Task: estimate the r2SCAN+rVV10 result for Ba2Sr3LaTe6 (space group #12).
Answer: ρλ figure of merit along the worst transport axis 74.8 ×10⁻¹⁶ Ω m²